A (110)-oriented surface of CsCl-type ZrCo was studied in PET-MAD, on structures that it relaxed and DFT didn't (remark: on (110), next to Co and Zr), where its E$_{ads}$(dissociated H$_2$O, adjacent fragments, MLIP//MLIP) equals -2.85 eV.
A (110)-oriented surface of Fe$_2$Ni$_5$Ga [Fmmm, No. 69] was studied in PET-MAD, on structures that it relaxed and DFT didn't (remark: on (110), O next to Fe, H to Ni), where its E$_{ads}$(dissociated H$_2$O, adjacent fragments, MLIP//MLIP) equals -1.00 eV.
Within PET-MAD, on structures that it relaxed and DFT didn't, the (110) surface of Gd2Hf2O7 [Fd-3m] (remark: on (110), O next to Gd, H to O) is found to have an E$_{ads}$(dissociated H$_2$O, adjacent fragments, MLIP//MLIP) of -1.09 eV.
Within PET-MAD, on structures that it relaxed and DFT didn't, a (131)-oriented surface of Zr$_6$C$_5$O [C2/m, No. 12] (remark: on (131), O next to Zr, H to C) is found to have an E$_{ads}$(dissociated H$_2$O, adjacent fragments, MLIP//MLIP) of -1.47 eV.